Simulation summary

r2SCAN gives intermetallic Ba2AgIn [P21/m] an electric field gradient (EFG) V_zz at silver nuclei of -17.1 ×10²¹ V/m², a quadrupole asymmetry parameter for silver of 0.17, an electric field gradient (EFG) V_zz at indium nuclei of 5.79 ×10²¹ V/m², a quadrupole asymmetry parameter for indium of 0.09, an In quadrupolar coupling magnitude of 108 MHz and a highest nuclear quadrupole resonance frequency of indium of 18.0 MHz.
r2SCAN gives the nickel manganese selenide NiMn2Se4 [Fd-3m] a spontaneous magnetization of 0.50 T and a spin polarization of the density of states at the Fermi level of 95 %.
r2SCAN predicts that the strontium zirconium palladium antimonide Sr2ZrPd3Sb4 [P-4m2] has an imaginary part of the interband dielectric function at 0.5 eV of 25, an imaginary part of the interband dielectric function at 0.75 eV of 13, an imaginary part of the interband dielectric function at 1 eV of 11, an imaginary part of the interband dielectric function at 1.25 eV of 11, an imaginary part of the interband dielectric function at 1.5 eV of 9.7 and an imaginary part of the interband dielectric function at 2 eV of 11.
r2SCAN predicts that 33R-CSi [R3m] has a density of states effective mass for electrons of 1.2 m_0, a N_c at 300 K of 3.3e+19 cm⁻³, a CB1–CB2 separation of 0.03 eV, a hole mass of 1.4 m_0, a m_dh* of 2.3 m_0 and a hole effective density of states (Nv) at 300 K of 8.9e+19 cm⁻³. Experiment gives CSi (α, hexagonal, P63mc) a hole mass of 1 m_e.